First-principles data

amorphous HfO2 with 6.7 OH per nm², tris(cyclopentadienyl)lanthanum adsorbed on a full inhibitor layer of butanethiol (bound by BuSH + OH* → C4H9S* + H2O; 3.3 per nm²), 1.19 nm² cell; optB88-vdW//r2SCAN+rVV10 (remark: not checked against measurements; includes a rearrangement of the surface; one patch of a glass that a learned potential made); energy change on adsorption of the intact molecule (negative if bound): -1.36 eV